Computed values

Q: What does r2SCAN meta-GGA give for B diffusion along the Σ11 (332)[1-10] symmetric tilt grain boundary in bcc Mo (remark: this method missed its lab check)?
A: The activation enthalpy of diffusion in the [1-10] direction, including any defect formation enthalpy is 2.19 eV, the activation enthalpy of diffusion in the [11-3] direction, including any defect formation enthalpy is 0.93 eV, the minimum activation energy over directions, referenced to bulk diffusion is -0.36 eV and the Ea,gb(min) − Ea,bulk + ΔE_seg is -2.73 eV.